With r²SCAN+rVV10, we obtain for BuOH adsorbed on bare β-Mo2N(001) (molecularly adsorbed at 0.69 per nm²) (remark: the surface is metastable, as it has a lower form) a shortest bond from adsorbate O to surface Mo of 2.27 Å, a largest change in C-O bond length on adsorption of 0.023 Å and a largest change in C-H bond length on adsorption of 0.013 Å.
With r²SCAN+rVV10, we obtain for ethanol on the clean Mo(110) surface (molecularly adsorbed at 0.89 per nm²) a shortest bond from adsorbate O to surface Mo of 2.36 Å, a largest change in C-O bond length on adsorption of 0.049 Å and a largest change in O-H bond length on adsorption of 0.014 Å.